Calculated properties

compound, space group, method, remark, maximum zone-center phonon frequency (no LO-TO splitting) [cm-1]
L12 TaRh3, -, PET-OMat-S (machine-learned potential), without LO-TO splitting, 219
Sc2AlN3, P21/m, DFT-PBEsol, without LO-TO splitting, 704